| Compound | Symmetry | Theory | Formation energy from the elements [eV atom⁻¹] |
|---|---|---|---|
| HfRuFe4 | F-43m, #216 | DFT (r2SCAN) | -0.16 |
| MgHg2ZnS4 | R3m | hybrid DFT (HSE06) | -0.74 |